Simulation summary

crystal; symmetry; functional; result
La₂Pt₄Sb₃Zn; P4̄m2; DFT-r2SCAN; "average Bader charge of La 1.65 e; average Bader charge of Pt -1.14 e; average Bader charge of Zn 0.38 e; average Bader charge of Sb 0.30 e"
MgPd₆Pt₂; P4₂/mnm; DFT-r2SCAN; "average Bader charge of Mg 1.64 e; average Bader charge of Pd -0.11 e; average Bader charge of Pt -0.49 e"
Au₂NbPd₂; C2/m; DFT-r2SCAN; "average Bader charge of Nb 1.57 e; average Bader charge of Pd -0.30 e; average Bader charge of Au -0.49 e"
TlICl5; C2/c; r²SCAN+rVV10; "average Bader charge of Tl 1.07 e; average Bader charge of I 1.19 e; average Bader charge of Cl -0.45 e"
CUBICON-type NNa₃O₉P₃V; -; r²SCAN+U; "average Bader charge of Na 0.91 e; average Bader charge of V 2.05 e; average Bader charge of P 3.80 e; average Bader charge of O -1.55 e; average Bader charge of N -2.22 e"
RhRuSbTi; I4̄m2; DFT-r2SCAN; "average Bader charge of Ti 1.44 e; average Bader charge of Ru -0.75 e; average Bader charge of Rh -0.81 e; average Bader charge of Sb 0.12 e"
Ca₂RhSrY; P4/mmm; DFT-r2SCAN; "average Bader charge of Sr 0.86 e; average Bader charge of Ca 1.15 e; average Bader charge of Y 0.28 e; average Bader charge of Rh -3.45 e"
Ac₃AlS₇V; P6₃; DFT-r2SCAN; "average Bader charge of Al 2.35 e; average Bader charge of Ac 2.11 e; average Bader charge of V 1.27 e; average Bader charge of S -1.42 e"
AlBa₂Ga₃Zn₄; P4̄m2; DFT-r2SCAN; "average Bader charge of Ba 1.20 e; average Bader charge of Zn -0.39 e; average Bader charge of Ga -0.43 e; average Bader charge of Al 0.44 e"
GeS₄Sc₅; I4/m; DFT-r2SCAN; "average Bader charge of Sc 1.64 e; average Bader charge of Ge -1.92 e; average Bader charge of S -1.57 e"
BCo₃Sc; Pm3̄m; DFT-r2SCAN; "average Bader charge of Sc 1.59 e; average Bader charge of Co -0.33 e; average Bader charge of B -0.59 e"
GeLa₃Sb; Cmcm; r²SCAN+rVV10; "average Bader charge of La 1.21 e; average Bader charge of Ge -1.91 e; average Bader charge of Sb -1.73 e"
HIPt; Ama2; r²SCAN+rVV10; "average Bader charge of Pt 0.06 e; average Bader charge of H -0.02 e; average Bader charge of I -0.04 e"
CsCl-type IrZr; -; DFT-r2SCAN; "average Bader charge of Zr 1.72 e; average Bader charge of Ir -1.72 e"
BaN₆; P2₁/m; DFT-r2SCAN; "average Bader charge of Ba 1.66 e; average Bader charge of N -0.28 e"
Sc2Fe5AlB2; P4/mbm; DFT-r2SCAN; "average Bader charge of Sc 1.50 e; average Bader charge of Fe -0.39 e; average Bader charge of Al 0.83 e; average Bader charge of B -0.93 e"
TiV3Ru4; Pmmm; DFT-r2SCAN; "average Bader charge of Ti 1.45 e; average Bader charge of V 1.11 e; average Bader charge of Ru -1.19 e"
H₂Pu₂SeTe; P3̄m1; DFT-r2SCAN; "average Bader charge of Pu 1.67 e; average Bader charge of H -0.58 e; average Bader charge of Te -0.99 e; average Bader charge of Se -1.19 e"
CuGe₂Sr₃; Pnma; DFT-r2SCAN; "average Bader charge of Sr 1.31 e; average Bader charge of Cu -0.52 e; average Bader charge of Ge -1.71 e"
O₅Ra₃V; I4/mcm; r²SCAN+U; "average Bader charge of Ra 1.59 e; average Bader charge of V 2.02 e; average Bader charge of O -1.36 e"
K₃LaSc₂Te₆; C2/m; r²SCAN+rVV10; "average Bader charge of K 0.79 e; average Bader charge of La 1.74 e; average Bader charge of Sc 1.73 e; average Bader charge of Te -1.26 e"
CuF₅Sc; C2/c; r²SCAN+U; "average Bader charge of Cu 1.48 e; average Bader charge of Sc 2.27 e; average Bader charge of F -0.75 e"
Au₂Ca₂Y; P4/mbm; DFT-r2SCAN; "average Bader charge of Ca 1.36 e; average Bader charge of Y 0.93 e; average Bader charge of Au -1.83 e"
C₁₁H₁₄O₂S; P2₁; r²SCAN+rVV10; "average Bader charge of C 0.04 e; average Bader charge of H 0.05 e; average Bader charge of O -1.22 e; average Bader charge of S 1.25 e"